compound	space group	system	method	remark	result
α-Ga2O3 (R-3c) with H on 2.08% of the O sites (1.3×10²¹ cm⁻³)	-	periodic array of neutral dopants, at the undoped r2SCAN lattice, no spin-orbit coupling	r2SCAN meta-GGA	not checked against measurements; the mass is rough, as the band is strongly mixed	band velocity at the Fermi surface normalized to the undoped band's (corrected for the dopant array's band folding) 0.67
(0001)-oriented β-Si$_{3}$N$_{4}$ with 6.0 NH$_{2}$ and 6.0 NH surface species per nm²	-	loss peak (mostly the scissor of NH2 bonded to Si) in the infrared difference spectrum (after less before, reacting groups only, field normal to the surface, 20 cm-1 line width) of the step N-H* + SiCl4 → N-SiCl3* + HCl, 1.5 nm² cell	r²SCAN+rVV10	not checked against measurements; the product may have lower forms	I$_{IR}$ lost per cell (one line of equal height) 30 km/mol
hydroxylated monoclinic HfO$_{2}$ (001) facet with 7.6 μ-OH groups per nm²	-	surface Hf atom (bonded to 6 O, and to S of the adsorbate; 1.1 Å below the adsorbate-free surface's top heavy atom) beside intact adsorbed H2S, coverage 0.95 per nm²	r²SCAN ΔSCF on r²SCAN+rVV10 geometries	its lab check passed, but had no case like this; less sure for a transition metal in a compound	Hf 4f7/2 chemical shift referenced to the substrate's own Hf 4f7/2 line -0.01 eV; initial-state contribution to the Hf 4f7/2 core-level shift relative to the substrate peak -0.16 eV; final-state component of the Hf 4f7/2 CLS (referenced to the substrate line) 0.15 eV
interface-adjacent H interstitial in the HfO$_{2}$/GaN(0001) heterostructure	-	3.9 Å into the amorphous HfO2 from interface 1, the Ga face, (0001), of GaN against HfO2, bonded to 1 O at charge +1, bonded to 3 Hf at charge -1	HSE06 hybrid DFT	one site in one model; one charge is only metastable; the glass itself may hold the carrier; includes a wider rearrangement of the stack; its depth differs with its charge; this method missed its lab check; includes rebonding	ΔQ (+1/-1) 47.6 amu^½ Å
intermediate 2 of the OH⁻-induced Si-Si bond cleavage of Si(OH)$_{3}$-SiF$_{3}$, a cluster model of silicon, in water	-	3 further explicit waters, etchant at 1 mol/L, associative path; at this point: with the bond broken and a new group on the center	B3LYP-D4/C-PCM	-	Si–Si_LG distance (LG: leaving group) 4.981 Å
substitutional Ni on the Co sublattice at the Σ5 (310)[001] symmetric tilt boundary in fluorite CoSi$_{2}$	-	1.12 solute atoms per nm²	RPBE	not checked against measurements; a lower structure may exist	lowest segregation energy relative to the same kind of site in bulk CoSi$_{2}$ (negative if bound) -0.14 eV
intermediate in aqueous H$_{2}$O$_{2}$ oxidation of the Cd-S bond in the Cd(OH)(H$_{2}$O)$_{2}$-SH CdS cluster model	-	3 further explicit waters, etchant at 1 mol/L, multistep oxidation; at this point: with the bond whole and a new group other than water on the metal	B3LYP-D4/C-PCM	-	Cd(central)–S(leaving) bond length 2.460 Å
gas-phase reaction Ru(CO)4(N2) → Ru(CO)4 + N2	-	-	r²SCAN-D4//PBE0-D3(BJ)	this method missed its lab check	bond strength as the dissociation enthalpy at T = 298 K 42.7 kJ mol⁻¹
WN	Pm$\bar{3}$m	germanium in an interstitial position (Ge$_{i}$)	RPBE on r²SCAN geometries	not checked against measurements	Ge defect formation energy (reference: elemental bulk Ge) 2.85 eV
Σ5 (210) symmetric tilt grain boundary about [001] in f.c.c. Ir	-	pulled along its normal at 0 K with the lateral lattice held, 30-site bicrystal 3.9 Å across at its narrowest with boundaries 13 Å apart, 450 eV cutoff, strain counted from the clean bicrystal's length, tension positive	r2SCAN meta-GGA	a rearranged structure's, as it has already given way in part	normal stress under 12% tensile strain 20.4 GPa; normal stress under 15% tensile strain 27.5 GPa; normal stress under 18% tensile strain 32.1 GPa
HfO$_{2}$:Al,Gd (P21/c monoclinic), Al on 6.25% and Gd on 6.25% of cation sites, compensating vacancies on 3.12% of O sites	-	stress-free, one quasi-random Hf28Al2Gd2O62 cell	r²SCAN+rVV10	-	crystallographic density 9.563 g cm⁻³; effective polar phonon frequency ω$_{eff}$ 326 cm^-1
clean Si(001)-2x1 with its in-plane lattice constant changed by −3.0%	-	reaction S (adatom) + Si (top layer) → S (top layer) + Si (adatom) (incorporation of an adatom), 2.22 nm² cell	rev-vdW-DF2//r²SCAN+rVV10	not checked against measurements	E$_{inc}$ (negative = favorable) 0.08 eV
hydrogenated amorphous silicon carbide (SiC:H) with 42% H (modelled as Si40C44H60)	-	reaction Si-H + HBr → Si-Br + H2 of one molecule with one Si-H bond, at one 1.48 Å bond picked as typical, with the attacked Si bonded to 1 H and 3 C, and the leaving H to 1 Si, with the molecule beside it, before it reacts	r²SCAN+rVV10	the glass is a bond-switching model	Bader charge on Si at the site of attack 2.75 e; QTAIM charge of the leaving H atom -0.66 e; Bader effective charge of the Br atom originating from the molecule -0.36 e; net Bader charge on the transferring H 0.22 e
H abstraction from NH$_{3}$* forming NH$_{2}$* and H* on Ru(10$\bar{1}$5) functionalized with 1.8 acac per nm²	-	1.69 nm² cell, acac: acetylacetonate	rev-vdW-DF2	not checked against measurements	reaction energy with each species adsorbed separately -0.32 eV
surface reaction Al(C$_{2}$H$_{5}$)Cl* → AlCl* + C$_{2}$H$_{5}$* over Al-terminated D0_23-ZrAl$_{3}$(110)	-	-	r²SCAN+rVV10//rev-vdW-DF2	this method puts whole depositions too far uphill	reaction energy with each species adsorbed separately 0.37 eV
an O vacancy with added 2 H near the interface of HfO2/SiO2 on Si(001) (model 2)	-	0.0 Å into the Si from interface 1, the upper (001) face of Si against SiO2	r2SCAN meta-GGA	one site in one model; not checked against measurements	passivation reaction energy referenced to molecular H$_{2}$ (E$_{F}$ at Si mid-gap, negative = exothermic) -0.26 eV
α-cristobalite SiO2(101) with 4.9 single silanols per nm²	-	band of the Hf-Cl stretch of Cl bonded to Hf (the lower in wavenumber of 2 such; one mode per cell) at the reacting site after the step O-HfCl3* + N2H4 → O-HfCl2(NHNH2)* + HCl (earlier: HfCl4 binds at O-H and loses Cl as HCl), 1.6 nm² cell	DFT (PBEsol)	not checked against measurements; another conformer than in r2SCAN+rVV10; the product may have lower forms; less sure, as it couples to atoms that were held	surface-normal component of the infrared intensity per cell 2.4 km/mol
HCl* decomposition into Cl* and H* on the Si-terminated (110) surface of Mo$_{3}$Si precovered with 11.8 N atoms per nm²	-	1.35 nm² cell	harmonic transition-state theory on r²SCAN+rVV10//rev-vdW-DF2	the same calculation in rev-vdW-DF2 missed its lab check on clean surfaces' barriers; the surface itself rearranges; the layer rearranges into a lower form than its reference; an adsorbed state may be short-lived; the layer has a lower arrangement that the search missed; counts from the reactant's rearranged layer; the top may be too high, as its layer is in a higher form than the reactant's; may include a further rebuilding of the surface; the barrier may be far too high, as the top wasn't joined to the reactant; no saddle, as the path falls straight to the products	log₁₀ of the forward rate constant k$_{f}$ (s⁻¹) at 200 °C 9.0; log₁₀ of the forward rate constant k$_{f}$ (s⁻¹) at 300 °C 9.6; log₁₀ of the forward rate constant k$_{f}$ (s⁻¹) at 400 °C 10.0
reaction NiCp(NO)* + H* → Ni(NO)* + CpH* on Al-terminated NiAl(100)	-	-	harmonic transition-state theory on rev-vdW-DF2	this method missed its lab check on barriers; only an estimate, as no saddle converged	log10 of the reverse rate constant in s⁻¹ at 300 °C, per site at unit coverages -4.9
excess oxygen atom in a-Mo$_{36}$Si$_{18}$N$_{46}$	-	in one cell, at the most stable site, with nearby atoms Si 1.62, Si 1.64, N 2.56 Å away	r2SCAN meta-GGA	a most stable site has a host atom moved to another place, and a lower one may have been missed; a learned potential made the glass	QTAIM charge on O -1.65 e; estimated partial volume per O atom 2.3 Å^3; change in total magnetic moment of the supercell when O is added 1.30 Bohr magnetons; maximum host-atom displacement (N atom) 3.73 Å
the reaction Sc(Me-amd)3* → Sc(Me-amd)2* + Me-amd* on Al/Sc-terminated Al3Sc(111) precovered with 2.5 CH3CH(CH2)CH3 per nm²	-	2.03 nm² cell, Me-amd: N,N'-dimethylacetamidinate	harmonic transition-state theory on rev-vdW-DF2	this method missed its lab check on clean surfaces' barriers; may be too fast, as any rise to the separated fragments isn't counted	log₁₀ of the forward rate constant k$_{f}$ (s⁻¹) at 200 °C 1.6; log₁₀ of the forward rate constant k$_{f}$ (s⁻¹) at 300 °C 3.6; log₁₀ of the forward rate constant k$_{f}$ (s⁻¹) at 400 °C 5.0; log10 of the unblocked reaction probability per gas-surface encounter at 300 °C (no blocking by the layer) -5.3
aqueous oxidation of the Si-Ge bond of Si(OH)-Ge at a corner of a ten-atom cage cut from silicon and capped with H, as on a (111) face, with Si elsewhere (a cluster model of SiGe) by HO2⁻	-	3 further explicit waters, etchant at 1 mol/L, multistep oxidation	ωB97M-V/SMD//B3LYP-D4	this method missed its lab check	electronic energy change on forming the reactant complex from the isolated reactants -76.0 kJ mol⁻¹; electronic energy of the first transition state (Si-O bond formation) relative to the separated reactants -42.9 kJ mol⁻¹; relative electronic energy of the adduct intermediate (separated reactants set to zero) -72.3 kJ mol⁻¹; TS2 electronic energy relative to the reactant asymptote, concerted Ge-O formation with Si-Ge and O-O cleavage -45.7 kJ mol⁻¹; ΔE$_{elec}$ of the product complex vs. separated reactants -501.7 kJ mol⁻¹
monoclinic ZrO$_{2}$	P2$_{1}$/c	silicon substituting for zirconium adjacent to titanium substituting for zirconium (SiZr–TiZr), charge -1, spin 1/2, about C1 symmetry, nucleus: O with 1 Ti at 2.01 Å and 2 Zr at 2.08 to 2.12 Å, 2.01 Å from the atom with the most spin	HSE06 hybrid DFT	-	Fermi contact hyperfine coupling a$_{iso}$ of ¹⁷O 4.35 MHz; uniaxial hyperfine constant b of the oxygen-17 nucleus (A∥ = a + 2b) -2.18 MHz; ¹⁷O NQCC -1.16 MHz; asymmetry of the EFG tensor 0.47; site spin magnetisation (Voronoi-cell integration) 0.011 electrons; atomic s spin population ρ$_{s}$ (PAW sphere) -0.001 electrons
near-interface H interstitial in Al$_{2}$O$_{3}$/Ge(001)	-	0.2 Å into the Ge from interface 1, the upper (001) face of Ge against Al2O3, bonded to 1 O at charge +1, bonded to 1 Ge at charge -1	HISS	one site in one model; its depth differs with its charge; the same calculation in HSE06 missed its lab check	thermodynamic transition level ε(+1/-1) relative to the Ge valence band maximum 0.93 eV
alpha-GaN	-	phosphorus substituting for nitrogen adjacent to a native gallium interstitial (P$_{N}$–Ga$_{i}$), net spin 0 μB at charge +3 and 1 μB at charge +2, in a metastable form at charge +3	HISS	one charge is never the lowest (negative U); this method missed its lab check	trap level E$_{t}$ − E$_{v}$ (2+/3+) 2.20 eV; trap depth E$_{c}$ − E$_{t}$ (2+/3+) 1.86 eV
Ge	Fd$\bar{3}$m	O interstitial at the (111) coherent twin boundary, charge 0	r²SCAN (VASP)	-	oxygen Bader net charge at the most energetically favourable site within the fault -1.2 e; minimum O–Ge separation for the most stable site within the fault 1.788 Å; Q$_{Bader}$(O), far from the fault -1.2 e; shortest O–Ge bond length far from the fault 1.789 Å; ΔV$_{rel}$ at a site remote from the fault plane 13.5 Å^3
gaseous AlMe(nBu)	-	name: butyl(methyl)aluminium	binary-encounter-Bethe (BEB) theory on G0W0 levels//ωB97X-D3(BJ)	not checked against measurements	k$_{ion}$ (Maxwellian electrons, k$_{BT}$ = 2 eV) 1e-15 m³/s; k$_{ion}$ (Maxwellian electrons, k$_{BT}$ = 3 eV) 6e-15 m³/s; k$_{ion}$ (Maxwellian electrons, k$_{BT}$ = 5 eV) 3.2e-14 m³/s; k$_{ion}$ (Maxwellian electrons, k$_{BT}$ = 10 eV) 1.5e-13 m³/s
MoO$_{2}$F$_{2}$(g) + 3 CH$_{3}$OH(g) → Mo(s) + 3 HCHO(g) + 2 H$_{2}$O(g) + 2 HF(g)	-	-	r²SCAN+rVV10//rev-vdW-DF2	this method missed its lab check, putting depositions too far uphill	reaction energy without zero-point or thermal corrections 4.23 eV; Gibbs free energy change at 200 °C for gaseous reactants and products each at 1 bar 1.99 eV; Gibbs free energy change at 300 °C for gaseous reactants and products each at 1 bar 1.59 eV; Gibbs free energy change at 400 °C for gaseous reactants and products each at 1 bar 1.19 eV
amorphous Ga-Zn oxide (Ga:Zn = 1:5)	-	Ga atom (bonded to 4 O at 1.84 to 1.86 Å), defect-free, quenched sample 3	r2SCAN meta-GGA	such values missed their lab check; a learned potential made the glass	C_Q (e²qQ/h) of ⁷¹Ga 13.6 MHz; asymmetry η$_{Q}$ of the quadrupole coupling tensor 0.88
uncovered (100) face of copper	-	O atom (bonded to C, and to 2 Cu of the surface; one of 2 alike) of intact adsorbed Mo(CO)6, coverage 0.99 per nm²	r²SCAN+rVV10	at best metastable, as a reacted form is lower	d_O-C 1.23 Å; interatomic distance of the O-Cu bond (adsorbate to substrate) 2.26 Å; height relative to the topmost heavy atom of the surface before adsorption 1.8 Å
amorphous indium gallium zinc oxide with an atomic ratio of In:Ga:Zn = 1:1:4	-	Ga atom (bonded to 4 O; 2.95 Å from the defect) at an O vacancy (charge +2; the missing O was bonded to 1 Ga and 3 Zn; nearest metals Ga at 1.8 Å, Zn at 2.0 Å, Zn at 2.3 Å, Zn at 2.5 Å and Ga at 2.9 Å)	r2SCAN meta-GGA	not checked against measurements; a learned potential made the glass; without the cell's charged background, about 0.2 eV higher per unit of positive charge; with the core hole its sign may differ	initial-state ΔBE(Ga 1s) vs. the Ga mean in the defect-free film 0.73 eV; initial-state ΔBE(Ga 1s) vs. the same atom without the defect 0.58 eV
wurtzite AlN with 16.7% Ca and 16.7% Zr on the cation sublattice	-	(0001) film at -1% biaxial strain, one quasi-random Al32Ca8Zr8N48 cell, lowest unconstrained path found for polarization reversal in 48 formula units	r2SCAN meta-GGA	not checked against measurements	barrier height for polarization switching 23.6 meV per formula unit